Compound; Symmetry; Functional; Mean atomic volume [Å³ per atom]
Y4Ag2Sb; I-42d; r2SCAN+rVV10; 26.6